CH$_2$CO* + O* -> CHCO* + OH* on Ir (111) by harmonic transition-state theory on rev-vdW-DF2 (remark: this method missed its lab check on barriers) -> log10 of the forward rate constant in s⁻¹ (200 °C, per site at unit coverages) 2.2, log10 of the forward rate constant in s⁻¹ (300 °C, per site at unit coverages) 4.2, log10 of the forward rate constant in s⁻¹ (400 °C, per site at unit coverages) 5.7, log10 of the backward rate constant in s⁻¹ (300 °C, per site at unit coverages) 3.5
Al at the coincidence interface of Cu(111) with two sheets of graphene, one solute atom per 0.66 nm², matched at 12:13 surface cells, rotated by 16.1°, graphene strained by -1.5% and -1.5% by rev-vdW-DF2 (remark: the same calculation in r2SCAN missed its lab check; an idealized interface, with no sites tried inside the graphene) -> Rice-Wang change in the work of separation per solute atom (negative if embrittling) (solute on the Cu fracture surface) -0.05 eV
Si (Fd-3m), ordered alloy with As on 1 of 32 Si sites, neutral Si$_{31}$As supercell, space group I-43m, uniaxial tension along [111], all other stress components relaxed by r2SCAN meta-GGA (remark: run without spin, though a magnetic state lies lower at the highest stress; on a k-mesh that may miss the band edges) -> theoretical band gap (from the highest filled to the lowest empty level, so zero if the guest adds carriers, at 12.5% tensile strain) 0.00 eV, theoretical band gap (from the highest filled to the lowest empty level, so zero if the guest adds carriers, at 15% tensile strain) 0.00 eV, theoretical band gap (from the highest filled to the lowest empty level, so zero if the guest adds carriers, at 17.5% tensile strain) 0.00 eV, theoretical band gap (from the highest filled to the lowest empty level, so zero if the guest adds carriers, at 18.2% tensile strain) 0.00 eV, theoretical band gap (from the highest filled to the lowest empty level, so zero if the guest adds carriers, at 18.8% tensile strain) 0.00 eV, theoretical band gap (from the highest filled to the lowest empty level, so zero if the guest adds carriers, at 19.4% tensile strain) 0.00 eV
baddeleyite-type HfO$_2$, B atom occupying a Hf lattice site, charge 0, spin 1/2, about C1 symmetry, nucleus: Hf with 7 O at 2.03 to 2.23 Å, 2.23 Å from the atom with the most spin by PBEsol on HSE06 geometries -> net spin on the atom (in its Voronoi cell) -0.004 electrons
polar orthorhombic (Pca21) ZrO2 with Ca on 3.12% of the cation sites and compensating vacancies on 1.56% of the O sites, (111) film at -3% biaxial strain, one quasi-random Zr31CaO63 cell by r2SCAN+rVV10 -> volume per cation site 32.96 Å³, mean polar displacement of the anions from their fluorite sites 0.287 Å, mean in-plane stress (positive if tensile) -12.1 GPa
cubic PtAl$_2$ (Fm-3m), fluorite structure, uniaxial tension along [100], all other stress components relaxed by RPBE (remark: past the first instability in r2SCAN) -> true tensile stress (at 10% tensile strain) 6.87 GPa, true tensile stress (at 12.5% tensile strain) 8.38 GPa, true tensile stress (at 15% tensile strain) 10.2 GPa, true tensile stress (at 17.5% tensile strain) 11.9 GPa, true tensile stress (at 20% tensile strain) 13.8 GPa, true tensile stress (at 22.5% tensile strain) 15.8 GPa
gas-phase oxidative addition Ru(PhEt) + SiH4 → RuH(PhEt)(SiH3), PhEt: ethylbenzene by ωB97X-D3(BJ) -> Si-H distance (broken bond, in the product) 2.27 Å, Si-H Mayer bond order (broken bond, in the product) 0.14, Ru-Si distance (new bond in the product) 2.34 Å, Ru-Si Mayer bond order (new bond in the product) 0.94, Ru-H distance (new bond in the product) 1.61 Å, Ru-H Mayer bond order (new bond in the product) 0.80
In- and Ta-codoped o-HfO$_2$ (Pca2₁), In at 12.5% and Ta at 12.5% of the cation sublattice, no applied stress, Hf$_{24}$In$_4$Ta$_4$O$_{64}$ quasirandom supercell (one configuration), homogeneous reversal via polar-spacer layer interchange by DFT-LDA (remark: the same calculation in r2SCAN+rVV10 missed its lab check; real films switch at far lower fields) -> intrinsic coercive field from the path's steepest slope (forward) 16.1 MV/cm, intrinsic coercive field from the path's steepest slope (backward) 15.7 MV/cm
a-In–Ga–Zn–O with cation ratio In:Ga:Zn = 4:2:3, O atom (bonded to 2 In and 1 Ga; 2.80 Å from the defect) at an O vacancy holding one H (charge +1; as H on metal; the missing O was bonded to 1 In, 1 Ga and 1 Zn; nearest metals Ga at 1.8 Å, In at 2.1 Å, Zn at 2.4 Å, In at 3.2 Å and Zn at 3.3 Å) by HSE06 on r2SCAN geometries (remark: such values missed their lab check; a learned potential made the glass) -> quadrupole coupling C_Q of ¹⁷O 4.84 MHz
amorphous In-Ga-Zn oxide (In:Ga:Zn = 2:2:1), Ga atom (bonded to 4 O; 3.04 Å from the defect) at interstitial H (charge -1; as H on metal; nearest metals Ga at 1.7 Å, Zn at 1.7 Å, In at 3.0 Å, Ga at 3.0 Å and In at 3.2 Å) by LAK on r2SCAN geometries (remark: such values missed their lab check; a learned potential made the glass; usually not the lowest form at this charge; includes a lasting rearrangement of the glass) -> quadrupole coupling C_Q of ⁷¹Ga -18.3 MHz
clean molybdenum (110) surface, reaction nPrCOOH → C4H7O2* + H* (by C-H scission; nPrCOOH = butanoic acid), 1.12 nm² surface unit cell by rev-vdW-DF2//r2SCAN+rVV10 (remark: r2SCAN+rVV10 missed its lab check on barriers) -> activation barrier (from the adsorbed state) 0.52 eV, transition-state energy (relative to the separated reactants) -1.27 eV
(0001)-oriented β-Si$_3$N$_4$ with 6.0 NH$_2$ and 6.0 NH surface species per nm², band of the bend of CH bonded to two C and Hf (mixed with the C-C stretch of CH bonded to two C and Hf; the 3rd highest in wavenumber of 5 such; 2 modes per cell) at the reacting site after the step N-H* + HfCp(NMe2)3 → N-Hf(C5H5)(NMe2)2* + HNMe2, 1.5 nm² supercell by r2SCAN+rVV10 (remark: not checked against measurements; the product may have lower forms) -> infrared intensity (per cell, field normal to the surface) 11 km/mol
EtOH adsorbed on amorphous InGaZnO4 with 6.9 OH per nm², undissociated, 0.86 molecules/nm² by r2SCAN+rVV10 (remark: not checked against measurements; one small patch, and a learned potential made the glass; the surface is metastable, as it has a lower form) -> adsorption energy (negative if bound) -1.16 eV
H$_2$O$_2$ on clean Si$_{0.5}$Ge$_{0.5}$(100)-p(2×2) with buckled dimers, undissociated, 0.82 molecules/nm² by ωB97M-V//r2SCAN+rVV10 (remark: the same calculation in r2SCAN+rVV10 missed its lab check; one random arrangement of the alloy; at best metastable, as a reacted form is lower in r2SCAN+rVV10) -> adsorption energy (negative if bound) -0.98 eV
amorphous oxide of In and Ga in the atomic ratio 3:1, O atom (bonded to 2 In and 1 Ga at 1.83 to 2.19 Å), non-defective cell, melt-quench realization 1 by LAK on r2SCAN geometries (remark: such values missed their lab check; a learned potential made the glass) -> quadrupole coupling C_Q of ¹⁷O 4.61 MHz
gaseous GeMe3F, name: fluorotrimethylgermane by binary-encounter-Bethe (BEB) theory on Hartree-Fock orbitals with an ωB97M-V threshold (remark: not checked against measurements) -> total electron-impact ionization cross section at 12 eV 0.332 Å², total electron-impact ionization cross section at 15 eV 1.06 Å², total electron-impact ionization cross section at 20 eV 3.76 Å², total electron-impact ionization cross section at 30 eV 7.96 Å², total electron-impact ionization cross section at 50 eV 11.6 Å², total electron-impact ionization cross section at 70 eV 12.5 Å²
β-Ga$_2$O$_3$ (C2/m), N atom occupying an O lattice site adjacent to a Ga-site vacancy, charge -1, spin 1/2, on the Ga site with 4 O at a mean 1.84 Å and the O site with 3 Ga at a mean 1.87 Å, about C1 symmetry, nucleus: Ga with 3 O at 1.83 to 1.88 Å and 1 N at 1.93 Å, 1.93 Å from the atom with the most spin by HSE06 hybrid DFT (remark: this charge is never the stable one; the isotropic part lacks core polarization) -> principal ⁶⁹Ga hyperfine value (smallest in size) -97.2 MHz, principal ⁶⁹Ga hyperfine value (middle in size) -112 MHz, principal ⁶⁹Ga hyperfine value (largest in size) -118 MHz
cubic CaF$_2$ (Fm-3m), P atom occupying a F lattice site by r2SCAN with HSE06 band edges -> lowest stable charge -2 e
H2 adsorbed on Si-terminated TaSi2(10-12) by detailed balance with unit sticking on rev-vdW-DF2 (remark: this method missed its lab check on binding energies) -> log10 of the desorption rate constant in s⁻¹ (200 °C) 11.2, log10 of the desorption rate constant in s⁻¹ (300 °C) 11.2, log10 of the desorption rate constant in s⁻¹ (400 °C) 11.1
monoclinic ZrO$_2$ (P2$_1$/c), Be atom occupying a Zr lattice site, charge -2, atom: O with 3 Zr at 2.06 to 2.15 Å, 2.4 Å from the defect by r2SCAN meta-GGA -> Bader charge of O (ground state) -1.32 e, change in the Bader charge of O (from the perfect crystal) 0.04 e
the gas-phase dissociative ionization e⁻ + GeH3(SiMe3) → GeH3⁺ + SiMe3 + 2 e⁻ by ωB97M-V//ωB97X-D3(BJ) (remark: not checked against measurements) -> thermochemical threshold energy at 0 K 11.17 eV
the gas-phase reaction SiCl3(CH2CH2CH3) + cyclo[OSiH2OSiH2] → SiCl2(CH2CH2CH3)(OSiH2OSiH2Cl), second reactant: a molecular model of a siloxane ring of two Si; surface modeled: silica by r2SCAN-D4//ωB97X-D3(BJ) (remark: not checked against measurements) -> reaction enthalpy at 298 K -157.7 kJ/mol
the reaction H2O* → OH* + H* on Al/Sc-terminated Al3Sc(111) by harmonic transition-state theory on optB88-vdW//rev-vdW-DF2 (remark: the same calculation in rev-vdW-DF2 missed its lab check on barriers) -> log10 of the forward rate constant in s⁻¹ (200 °C) 6.8, log10 of the forward rate constant in s⁻¹ (300 °C) 7.7, log10 of the forward rate constant in s⁻¹ (400 °C) 8.4, log10 of the backward rate constant in s⁻¹ (300 °C, per site at unit coverages) -2.7, log10 of the reaction probability per collision from the gas (300 °C) -0.7
an intermediate of the gas-phase ligand exchange TiCpCl3 + BH3 → TiHCpCl2 + BH2Cl, singlet, with both the old and the new bonds by PBE0-D3(BJ)//ωB97X-D3(BJ) (remark: not checked against measurements) -> enthalpy at 298 K relative to the separated reactants -66.5 kJ/mol
gas-phase dissociative electron attachment e⁻ + Si(CH2Ph)F3 → Si(CH2Ph)F2 + F⁻ by ωB97M-V//ωB97X-D3(BJ) (remark: not checked against measurements) -> thermochemical threshold energy at 0 K 3.70 eV
Si adlayer on the mixed Ni/Si-terminated NiSi(111) surface, 1.16 nm² surface supercell by RPBE//rev-vdW-DF2 (remark: not checked against measurements; lies above a mixture of thinner and denser layers in rev-vdW-DF2) -> mean formation energy per adsorbate (3.5 per nm², against SiH4(g) and H2(g)) -0.26 eV, mean formation energy per adsorbate (5.2 per nm², against SiH4(g) and H2(g)) -0.03 eV, mean formation energy per adsorbate (7.8 per nm², against SiH4(g) and H2(g)) 0.05 eV, mean formation energy per adsorbate (10.4 per nm², against SiH4(g) and H2(g)) 0.09 eV
amorphous oxide of In and Zn in the atomic ratio 1:1, In atom (neighbours O at 2.04, 2.05, 2.06 and 2.20 Å; nearest metal In at 3.05 Å; 2.26 Å from the defect) at an O vacancy (charge +1; the missing O was bonded to 4 In; nearest metals In at 2.1 Å, In at 2.3 Å, In at 2.4 Å, In at 2.4 Å and Zn at 3.3 Å) by HSE06 on r2SCAN geometries (remark: not checked against measurements; a learned potential made the glass; it may ionize in a larger cell; this method's Ga and In couplings were 30 to 70% too small in two measured radicals; the isotropic part lacks core polarization; this form is never the stable one in HSE06) -> isotropic ¹¹⁵In hyperfine coupling 595 MHz, principal ¹¹⁵In hyperfine value (smallest in size) 571 MHz, principal ¹¹⁵In hyperfine value (middle in size) 572 MHz, principal ¹¹⁵In hyperfine value (largest in size) 642 MHz
NiSi$_2$, A step (close-packed, with a square microfacet) on the (111) surface, fluorite phase, monolayer step from vicinal (335), unreconstructed 12.1 Å terraces topped by an intact Si-Ni-Si triple layer, edge termination ranked second in stability by PBEsol at the middle of the chemical potential range, its most undercoordinated atom Si with 5 neighbors, 1 extra Si per repeat unit beyond bulk and terraces by DFT (PBEsol) (remark: the same calculation in r2SCAN+rVV10 missed its lab check) -> step formation energy per period (chemical potentials midway between the pure elements' limits) 935 meV, step formation energy per length (chemical potentials midway between the pure elements' limits) 245.3 meV/Å, step formation energy per period (Ni-rich, at pure Ni's chemical potential) 1273 meV, step formation energy per period (Si-rich, at pure Si's chemical potential) 597 meV
amorphous oxide of In and Zn in the atomic ratio 2:1, Zn atom (neighbours O at 1.92, 1.99 and 2.07 Å; H at 1.61 Å; nearest metal Zn at 2.74 Å; 1.61 Å from the defect) at interstitial H (charge -1; as H on metal; nearest metals Zn at 1.6 Å, Zn at 1.7 Å, In at 3.0 Å, Zn at 3.3 Å and In at 3.4 Å) by HSE06 ΔSCF on r2SCAN geometries (remark: not checked against measurements; a learned potential made the glass; usually not the lowest form at this charge; without the cell's charged background, about 0.2 eV higher per unit of positive charge) -> core-level Zn 2p binding-energy shift (relative to its element's mean in the defect-free film) 0.04 eV
ordinary bond between two Si atoms near the boundary between SiO$_2$ and Si$_{0.5}$Ge$_{0.5}$(001) epitaxially strained to Si, 1.6 Å into the Si0.5Ge0.5 from interface 1, total charge +1, reaction: Si-H-Si → Si-Si + H on a nearby anion by HISS + transition-state theory with a kT/h prefactor (remark: one path at one site in one model; the products have a lower arrangement; not checked against measurements) -> log10 of the zero-point-corrected reverse rate per second (at 125 °C) 0.8, log10 of the zero-point-corrected reverse rate per second (at 400 °C) 6.0
an interstitial H2 molecule in amorphous In2O3, mean over sites beside voids by r2SCAN + transition-state theory (remark: a learned potential made the glass; not checked against measurements) -> log10 of the lowest-barrier hop's rate per second (charge 0, from H2 to one H on metal and a hydroxyl, at 100 °C) 8.2, log10 of the lowest-barrier hop's rate per second (charge 0, from H2 to one H on metal and a hydroxyl, at 250 °C) 9.3, log10 of the lowest-barrier hop's rate per second (charge 0, from H2 to one H on metal and a hydroxyl, at 400 °C) 9.9
amorphous TiO$_2$ with 4.1 OH/nm², reaction O-H* + Ru(cymene)(chd) → O-Ru(chd)(cymene·H)* (Ru(cymene)(chd) = (1,3-cyclohexadiene)(p-cymene)ruthenium), 1.46 nm² surface unit cell by optB88-vdW//r2SCAN+rVV10 (remark: r2SCAN+rVV10 missed its lab check on barriers; a lower path may exist; one patch of a glass that a learned potential made) -> activation barrier (from the adsorbed state) 1.51 eV, transition-state energy (relative to the separated reactants) -0.05 eV